| Compound | Space group | Case | Theory | Remark | Result |
|---|---|---|---|---|---|
| HfZrO4 (HZO) | Pc | manganese substitutional on hafnium (Mn_{Hf}), polar orthorhombic phase, Hf and Zr in alternate (001) planes, charge +1, spin 2, about C1 symmetry, nucleus: Zr with 7 O at 2.02 to 2.33 Å, 3.28 Å from the atom with the most spin | hybrid DFT (HSE06) | not checked against measurements; a state with opposed spins is lower; the ground state is unsure; the sign means little, as η is near 1 | ⁹¹Zr nuclear quadrupole coupling constant (NQCC) 26.1 MHz; quadrupole asymmetry parameter 0.91 |
| clean monoclinic ZrO2(-111) slab | - | C atom (in CH3O; bonded to 3 H and O) of reacted SiMe3(OMe) (split into C3H9Si (on O) and CH3O (on Zr)), surface coverage 0.75 nm⁻² | PBEsol ΔSCF on r2SCAN+rVV10 geometries | not checked against measurements; other products may be lower | ΔEb C 1s relative to C bonded to 3 H and O in (CH3)3SiOCH3 vapor -1.05 eV |
| amorphous InGaZnO4 of low density (5.53 g/cm³) | - | O atom (bonded to 1 In, 1 Ga and 1 Zn; to 2 In, 1 Ga and 1 Zn without the defect; 3.38 Å from the defect) at an O vacancy with one H 3.2 Å away (charge -1; as H on metal; the missing O was bonded to 3 In and 1 Ga; the metals nearest to the vacant site are Zn at 1.4 Å, In at 1.8 Å, In at 2.3 Å, Ga at 3.0 Å and Ga at 3.5 Å) | LAK on r2SCAN geometries | such values missed their lab check; a learned potential made the glass; metals trap two of the electrons, and in HSE06 such forms are almost never as stable as charge +1; includes a lasting rearrangement of the glass; the sign means little, as η is near 1 | ¹⁷O quadrupole coupling constant (C_Q) 3.28 MHz |
| interstitial hydrogen near the 4H-SiC(1-100)/SiO2 interface | - | host a-SiO2, depth from interface 1: 1.7 Å, bonded neighbors: 1 O at q = +1, 1 O at q = -1 | TASK | one site in one model; its rebonding leaves an atom further out short of a bond; involves a charge that breaks a bond of the interface's own; the H stays a proton, with its electrons on the stack's own atoms; the same calculation in HSE06 missed its lab check | +1/0 CTL referenced to the 4H-SiC VBM 0.43 eV; 0/-1 CTL referenced to the 4H-SiC VBM 1.60 eV |